Computed values

According to HSE, In on Ga's site next to Mg on Ga's site in β-Ga2O3 (space group C2/m) (charge 0, spin 1/2, on the Ga site with 6 O at a mean 2.00 Å and the Ga site with 6 O at a mean 2.00 Å, about C1 symmetry, nucleus: Mg with 6 O at 1.97 to 2.16 Å, part of the defect, 2.13 Å from the atom with the most spin) (remark: the isotropic part lacks core polarization) has an A_iso(²⁵Mg) of 1.98 MHz and a ²⁵Mg axial hyperfine parameter b (A∥ = a + 2b) of -0.28 MHz.
According to HSE, Re incorporated on the Hf sublattice (ReHf) in 1T-hafnium disulfide has a zero-phonon line for hole capture in charge state -1 of 1.56 eV, a relaxation energy E_rel (hole capture, initial charge -1) of 0.38 eV, a ⟨ħω⟩ (h⁺ capture, initial q = -1) of 27 meV, a lower-bound Huang-Rhys factor for capture of a hole by the defect with charge -1 of 14.4, a crossing-point barrier for nonradiative multiphonon hole capture by the center in charge state -1 of 0.91 eV and a vertical emission energy for radiative hole capture by the -1 state of 1.18 eV.
According to ωB97X-D3(BJ), the gas-phase oxidative addition Ru(CO)4 + PH3 → RuH(PH2)(CO)4 has a P–H distance in the product (broken bond) of 2.79 Å, a Mayer bond order (MBO) of the cleaved P–H bond in the product of 0.02, a length of the newly formed Ru–P bond in the product of 2.46 Å, a BO_Mayer(Ru–P) of the new bond in the product of 0.84, a length of the newly formed Ru–H bond in the product of 1.63 Å and a BO_Mayer(Ru–H) of the new bond in the product of 0.83.
At the RPBE//r2SCAN+rVV10 level, the reaction 1/2 H2(g) → H(surface) on H-adsorbed GaN(101̄0) (θ = 6.1 H/nm², initially adsorbate-free surface) (lateral cell area of 0.99 nm²) (remark: not checked against measurements) shows an integral reaction energy at this coverage, averaged from zero coverage of -0.79 eV and an interval-averaged reaction energy (coverage from 4.1/nm² to the current coverage) of -0.70 eV.
At the HSE level, the Se-Zn pair (SeSi–ZnSi) in diamond cubic silicon (charge +1, spin 1/2, about Cs symmetry, nucleus: Zn with 3 Si at 2.33 to 2.40 Å and 1 Se at 2.62 Å, part of the defect, 2.4 Å from the atom with the most spin) (remark: probably depends on the cell's size) shows a net unpaired spin inside the atomic Voronoi polyhedron of 0.116 electrons, a PAW-sphere s spin population of the atom of -0.003 electrons, a Np↑ − Np↓ in the atom's PAW sphere of 0.059 electrons and a d-projected spin magnetization within the atom's PAW sphere of 0.008 electrons.
According to r2SCAN+rVV10, Sr-Si co-doped wurtzite GaN with 25% Sr and 25% Si on the cation sites (zero stress, single Ga₂₄Sr₁₂Si₁₂N₄₈ SQS, monodomain state) (remark: this method missed its lab check) has a d31 piezoelectric coefficient of -1.5 pm/V and a d15 piezoelectric coefficient of -3.6 pm/V.
At the r²SCAN level, O at a vacancy of Ru near Ru on Al's site in tetragonal intermetallic Ru₂Al₃ (space group I4/mmm) (replacing one 2a Al atom) shows an off-site displacement of O relative to the nearest Ru site of the defect-free lattice of 1.35 Å.
At the ωB97M-V/C-PCM//B3LYP-D4 level, Si–O bond cleavage in SiF₃-OSiH₃ (a cluster model of SiO₂) by OH⁻ in aqueous solution (6 extra explicit H2O, [etchant] = 1 M, associative pathway) (remark: this method missed its lab check; the change with temperature is unreliable) shows a log10 of the Eyring rate constant per bond (s⁻¹) at 80 °C and 1 M etchant of 4.4.
According to r²SCAN, the Na-vacancy pair (NaZn–VS) in zinc-blende ZnS (charge state +1) has a S Bader charge (mean of 3 atoms, 3.2 Å from defect centre) of -1.01 e, a Zn Bader charge (mean of 3 atoms, 3.4 Å from defect centre) of 0.89 e, a S Bader charge (mean of 6 atoms, 3.9 Å from defect centre) of -0.94 e and a S Bader charge (mean of 3 atoms, 4.6 Å from defect centre) of -0.93 e.
According to LAK ΔSCF on r2SCAN geometries, a Zn atom (neighbours O at 1.92, 2.00 and 2.02 Å; H at 1.63 Å; nearest metal In at 3.05 Å; 1.63 Å from the defect) at an O vacancy holding one H (charge +1; as H on metal; the missing O was bonded to 3 In and 1 Zn; nearest metals In at 1.8 Å, Zn at 2.0 Å, In at 2.2 Å, Ga at 3.5 Å and Zn at 3.7 Å) in amorphous InGaZnO_x (In/Ga/Zn molar ratio 2/1/2) (remark: not checked against measurements; a learned potential made the glass; includes a lasting rearrangement of the glass; without the cell's charged background, about 0.2 eV higher per unit of positive charge) has an EB(Zn 2p) − ⟨EB(Zn 2p, defect-free film)⟩ of 0.21 eV.
According to LC-ωPBE-D3(BJ)/SMD//B3LYP-D4, Ga–P bond cleavage in Ga(OH)₂(H₂O)-PH₂ (a cluster model of GaP) by H₃PO₄ in aqueous solution (without additional explicit water molecules, etchant 1 mol L⁻¹, route in which the metal binds the incoming group first) (remark: this method missed its lab check; the change with temperature is unreliable; the metal has fewer neighbors than in many solids, so may react far more easily than its film; the metal may hold too few waters; ωB97M-V's barriers on metals are below measured ones) has a log10 of the Eyring rate constant per bond (s⁻¹) at 80 °C and 1 M etchant of 5.8 and a log10 of the Eyring rate constant per bond (s⁻¹) at 160 °C and 1 M etchant of 7.1.
At the ωB97M-V/SMD//B3LYP-D4 level, the aqueous oxidation of the Ge-Ge bond of GeH2(GeH3)-GeH3 (a cluster model of germanium) by H2O2 (2 further explicit waters, etchant at 1 mol/L, one-step oxidation) (remark: this method missed its lab check) shows a Gibbs free energy of the reactant complex relative to the separated reactants at 25 °C of 26.4 kJ/mol, a relative Gibbs energy of the TS referenced to separated reactants (2 Ge-O bonds formed, Ge-Ge bond broken, O-O bond broken, 25 °C) of 167.4 kJ/mol and a relative free energy of the product complex (PC) at 25 °C, with the sum of the isolated reactants set to zero of -331.5 kJ/mol.
According to r²SCAN, Fe incorporated on the Zr sublattice (FeZr) in monoclinic zirconia (total magnetic moment 4 μB for q = 0 and 5 μB for q = -1) (remark: the spin is unsure; from an extrapolated curve; such values missed their lab check) has a Franck–Condon energy EFC in final charge state 0, from the ground-state geometry of initial charge state -1 of 0.87 eV and a HR factor, q = 0, starting at the q = -1 geometry of 21.
According to HSE, an O vacancy with 2 N in place of 2 O beside it near the interface of monoclinic HfO2(001) on amorphous SiO2 (distance to interface 1 = 0.2 Å, in m-HfO₂) (remark: one site in one model; the defect moves or rebonds away from this site; this method missed its lab check) has an isotropic HFCC (29Si) of the atom with the largest spin population, charge state -1 of -295.6 MHz.
At the GGA-PBEsol level, in-plane migration of the substitutional Ti plus Al-site vacancy pair along the Σ3 (111)[11̄0] symmetric tilt boundary of IrAl with the CsCl structure (remark: not checked against measurements) shows a migration activation energy Ea,m parallel to [11̄0] of 1.82 eV, a migration activation energy Ea,m parallel to [112̄] of 1.82 eV, an excess migration barrier over bulk for the easiest direction of -1.76 eV and a migration barrier in the easiest direction minus the bulk's, plus the segregation energy of -0.92 eV.
According to rev-vdW-DF2//r2SCAN+rVV10, the reaction O-Hf(OtBu)3* + H2O → O-Hf(OH)(OtBu)2* + tBuOH (co-reactant's ligand exchange; following O-H* + Hf(OtBu)4 → O-Hf(OtBu)3* + tBuOH; the grafted Hf is bonded to two O of the surface) on hydroxylated monoclinic-phase HfO₂ (1̄11), OH site density 2.3 per nm² terminal plus 2.3 per nm² bridging (1.31 nm² slab cell) (remark: not checked against measurements) has an E_ads of the unreacted molecule (negative = bound) of -1.19 eV, a ΔE_rxn from the separated reactants to the separated products of -0.27 eV, a reaction energy from separated reactants to adsorbed products, before desorption of -1.35 eV and a desorption energy E_des (gaseous product) of 1.08 eV.
According to DD-PBE0 on HSE06 geometries, Ga on Al's site next to Zr on Al's site in alpha-Al2O3 (space group R-3c) (charge 0, spin 1/2, about C1 symmetry) (remark: this charge is never the stable one) has a N↑ − N↓ summed over all Al atoms of 0.03 electrons, a N↑ − N↓ summed over all Ga atoms of 0.00 electrons, a N↑ − N↓ summed over all O atoms of 0.26 electrons and a N↑ − N↓ summed over all Zr atoms of 0.71 electrons.
At the r2SCAN+rVV10 level, the etch step NF3(g) → F (on 1 Ge) + NF2 (on 1 O) (NF3 breaking its N-F bond) on clean rutile-type GeO₂(110) (periodic slab with a lateral area of 1.07 nm²) (remark: not checked against measurements; sensitive to the slab's thickness) shows an energy barrier from the adsorbed reactants to the transition state of 0.29 eV, a transition-state energy relative to the separated reactants of -0.15 eV, an Ea,rev of 1.69 eV and an overall reaction barrier, taken as the greatest climb from any state to one after it of 0.29 eV.
At the ωB97M-V/SMD//B3LYP-D4 with no outer waters level, the aqueous equilibrium [MoO3(HPO4)]²⁻ + H3PO4 + H2O ⇌ [MoO2(HPO4)(H2PO4)(OH)(H2O)]²⁻ (ligand, in any protonation state: phosphate) (remark: not checked against measurements, and ωB97M-V/SMD's mean absolute error on binding constants is 9.3 log units) shows a log_10 K (25 °C) of 3.8 and a standard molar Gibbs energy of reaction at 25 °C of -21.5 kJ/mol.
According to r²SCAN, an O atom (bonded to 1 In and 2 Ga; 2.65 Å from the defect) at an O vacancy (charge 0; the missing O was bonded to 1 In, 1 Ga and 2 Zn; nearest metals In at 1.7 Å, Zn at 1.9 Å, Zn at 2.2 Å, Ga at 2.6 Å and In at 3.6 Å) in amorphous InGaZnO_x (In/Ga/Zn molar ratio 3/2/1) (remark: not checked against measurements; a learned potential made the glass; includes a lasting rearrangement of the glass; with the core hole its sign may differ) has an initial-state O 1s binding energy relative to the average for oxygen in the defect-free film of 0.41 eV and an O 1s binding energy shift in the initial-state approximation, relative to the same atom without the defect of 0.34 eV.
According to TASK, platinum on the silicon site near the SiO₂/silicon(001) interface (z = 3.6 Å into Si, with z = 0 at interface 1) (remark: one site in one model; shallow levels aren't counted) has a most stable defect charge state with the Fermi energy at the top of the silicon valence band of 0.00 e and a most stable charge state for a Fermi level at the Si conduction-band edge of -1 e.
At the HSE06 on r2SCAN geometries level, an H atom (neighbours Zn at 1.68 Å (which has 3 O), In at 2.34 Å (4 O), In at 2.38 Å (5 O); nearest O at 2.61 and 2.89 Å) at an O vacancy holding two H (charge +2; as one H on metal and a hydroxyl; the missing O was bonded to 2 In and 2 Zn; nearest metals Zn at 1.8 Å, In at 2.4 Å, In at 2.4 Å, Zn at 2.8 Å and Zn at 3.6 Å) in a-InZnO (In:Zn = 1:5) (remark: such values missed their lab check, which had only other elements; a learned potential made the glass) shows a NQCC C_Q for ²H of 0.048 MHz and an EFG asymmetry parameter η of 0.33.
At the r²SCAN level, an O atom (bonded to 3 In; 3.04 Å from the defect) at an O vacancy with one H 3.8 Å away (charge -1; as H on metal; the missing O was bonded to 3 In; the metals nearest to the vacant site are In at 1.8 Å, In at 1.9 Å, In at 2.2 Å, In at 3.5 Å and In at 3.5 Å) in glassy In₂O₃ (remark: such values missed their lab check; a learned potential made the glass; it may ionize in a larger cell; metals trap two of the electrons, and in HSE06 such forms are almost never as stable as charge +1) shows an electric quadrupole coupling constant C_Q of the O-17 nucleus of 5.24 MHz and an EFG asymmetry parameter η of 0.17.
At the r²SCAN level, an unsupported 0.97-nm-thick nanosheet with (010) faces, made of orthorhombic HfSi₂ (hafnium disilicide) (space group Cmcm) (slab of 6 atomic layers cleaved to leave Si 2.10 Å above the underlying Hf plane on each face) shows a density of states at the Fermi level of 0.637 states/(eV atom).
At the r2SCAN+rVV10//rev-vdW-DF2 level, adsorbed H₂ reacting with adsorbed Cl to give adsorbed HCl plus adsorbed H on the Al/Co-terminated (110) surface of CoAl precovered with 7.7 Cl per nm² (simulation cell of 0.91 nm² in the surface plane) (remark: the same calculation in rev-vdW-DF2 missed its lab check on clean surfaces' barriers; the energy of spin polarization is rev-vdW-DF2's; DFT didn't follow the whole path; the slab's lower magnetic state isn't used) shows an Ea of the reverse step, with the products adsorbed apart as the reference of 0.62 eV.
At the r2SCAN on HSE06 geometries level, O on N's site next to a vacancy of B in BN (space group F-43m) (charge -1, spin 1/2, about Cs symmetry, nucleus: N with 4 B at 1.56 to 1.59 Å, 2.44 Å from the atom with the most spin, mean of 2 alike) (remark: in a test radical the isotropic part was over 25% off the all-electron value) shows an isotropic hyperfine parameter A_iso of ¹⁴N of 7.99 MHz and a nitrogen-14 anisotropic hyperfine parameter (A∥ − a)/2 of 2.51 MHz.
According to LAK ΔSCF on r2SCAN geometries, an O atom (bonded to 2 Si at 1.64 to 1.75 Å and 1 Ti at 2.18 Å; 3.3 Å from the defect's centre; 2.1 Å into the amorphous SiO2 from the electrode's outer plane) at F on O's site (2.0 Å into the amorphous SiO2 from the electrode's outer plane) in a stack of TiN(001)/amorphous SiO₂/TiN(001) with an excess of 1.7 O atoms nm⁻² (remark: atoms' shifts narrowly missed their lab check; one small model of the interface; the oxide's binding energies are probably too high) has an O 1s BE (vs. EF, calibrated to one measured line) of 532.80 eV.
According to G0W0@ωB97X-D3(BJ)//ωB97X-D3(BJ), gaseous MoCp(NH2) (name: amido(cyclopentadienyl)molybdenum) (remark: not checked against measurements) has an ionisation energy of occupied level 13, counted from the highest, degenerate levels grouped of 15.7 eV, an ionisation energy of occupied level 14, counted from the highest, degenerate levels grouped of 17.5 eV, an ionisation energy of occupied level 15, counted from the highest, degenerate levels grouped of 18.0 eV, an ionisation energy of occupied level 16, counted from the highest, degenerate levels grouped of 22.5 eV, an ionisation energy of occupied level 17, counted from the highest, degenerate levels grouped of 25.2 eV and an ionisation energy of occupied level 18, counted from the highest, degenerate levels grouped of 26.8 eV.
According to PBEsol ΔSCF on r2SCAN+rVV10 geometries, an N atom (in C8H24N4Ta; bonded to 2 C and Ta, and to Mo of the surface) of reacted Ta(NMe2)5 (split into C8H24N4Ta (on Mo and O) and C2H6N (on Mo)) on Mo(110) with half a monolayer of O adsorbed at three-fold hollows in a (2×1) pattern (coverage 0.89 × 10¹⁴ cm⁻²) (remark: not checked against measurements; other products may be lower) has a core-level N 1s binding-energy shift (relative to N bonded to 2 C and Ta in gaseous Ta(NMe2)5, a mean over 5 such atoms, after adding the adsorbate-free surface's work function) of 0.95 eV.
At the RPBE level, an In adatom on W(211) (remark: the same calculation in r2SCAN+rVV10 missed its lab check on metal adatoms) shows an Eb of the adatom relative to the free atom (negative = bound) of -3.099 eV.
At the HSE level, Sc incorporated on the Ta sublattice (ScTa) in anosovite-type tantalum(V) nitride (Wyckoff position 4c, coordinated by 6 N at an average distance of 2.08 Å) shows a nearest-neighbor Sc-N distance (charge state +3) of 2.08 Å, a Sc off-site displacement, q = +3 of 0.30 Å, a nearest-neighbor Sc-N distance (charge state +2) of 2.12 Å, a Sc off-site displacement, q = +2 of 0.15 Å, a nearest-neighbor Sc-N distance (charge state -2) of 2.12 Å and a Sc off-site displacement, q = -2 of 0.01 Å.
At the r²SCAN level, Be-Ti co-doped wurtzite AlN with 4.17% Be and 4.17% Ti on the cation sites (fully relaxed, single Al₄₄Be₂Ti₂N₄₈ SQS) (remark: not checked against measurements) shows a lattice constant a of 3.108 Å and a c of 4.962 Å.